Simulation summary

| Formula | Space group | System | Theory | Result |
|---|---|---|---|---|
| Ac2 As4 Ca1 Th1 | #123 | - | r2SCAN meta-GGA | formation energy per atom -1.60 eV per atom |
| LiTlSe | Pnma | - | r2SCAN meta-GGA | effective mass of electrons 0.31 m_e |
| Ge1 Nb2 Ni3 | #194 | - | DFT (PBEsol) | mean atomic volume 13.0 Å3/atom |
| ordered Mg$_{0.8}$Hg$_{0.2}$O | #156 | temperature: 300 | Boltzmann equation in r2SCAN | direction-averaged lattice contribution to the thermal conductivity at 300 K from Boltzmann transport theory at the r2SCAN level 15.85 W/(m K); mean phonon Γ/ω (r2SCAN, 300 K) 1.1 %; off-diagonal share of the lattice thermal conductivity at 300 K from r2SCAN Boltzmann transport 7 % |
| CeCdN2 | P3m1 | - | r2SCAN meta-GGA | ρ 7.26 g cm⁻³; cohesive energy 4.49 eV per atom |
| Al1 Na3 O8 P2 | #15 | - | r2SCAN meta-GGA | high-frequency dielectric constant 2.51; minimum optical vibrational frequency 68 cm⁻¹; highest zone-centre phonon wavenumber with the longitudinal-optical (LO) correction 1199 cm⁻¹; inverse effective dielectric constant (1/ε$_∞$ − 1/ε_0) 0.279 |
| Ca2 N1 P1 Sr1 | #9 | - | r2SCAN meta-GGA | mean atomic volume 22.5 Å3/atom |
| Ca1 Cu4 Ni1 | #187 | - | r2SCAN meta-GGA | phonon-limited resistivity at 300 K along the most conductive direction (r2SCAN) 6.89 micro-ohm cm; ρ$_{max}$/ρ$_{min}$ over crystal directions in r2SCAN 1.07; ρ$_{ph}$(77 K) from Ziman's formula with r2SCAN 1.13 micro-ohm cm; r2SCAN phonon-limited TCR at 300 K 0.362 % per K; Drude relaxation time at 300 K (r2SCAN) 28.0 fs; unscreened plasma frequency ω$_p$ from the r²SCAN functional 4.92 eV |
| Ba1 S3 Te1 | #62 | - | r2SCAN meta-GGA | ρ 4.12 g cm⁻³; energy above the lowest-energy combination of other phases -44 meV per atom; cohesive energy 3.70 eV per atom |
| H-lanthanum borate | - | - | r2SCAN meta-GGA | bulk elastic modulus 110 GPa |
| KBBF | #155 | - | at 0 K, r2SCAN | max. clamped EO coefficient r$_{ij}$ 0.53 pm/V; maximum ratio of clamped n³r to the dielectric constant in the field direction 0.34 pm/V; clamped n³r along the optimal direction 1.7 pm/V |
| niobium pentoxide | #5 | - | r2SCAN, averaged at 300 K | average hole effective mass 1.17 m_e |
| ordered GaI$_{0.5}$Br$_{0.5}$ | #2 | - | r2SCAN+D4, averaged at 300 K | average hole effective mass 0.22 m_e |
| Be4Si2O7(OH)2 | Cmc21 | - | HSE06 hybrid DFT | theoretical minimum vertical gap between the valence and conduction bands 8.13 eV |
| LaIBr2 | P21/m | - | r2SCAN+rVV10 | net magnetic moment μ 0.00 Bohr magnetons per atom |
| NiAs-type NbS | P63/mmc | - | DFT (PBEsol) | logarithmic average phonon frequency ω$_{log}$ 19.1 meV; intrinsic London penetration depth 45 nm; superconducting coherence length in the clean limit 22 nm; superconducting gap variation over the Fermi surface 58 %; λ × mean-squared phonon energy 682 meV² |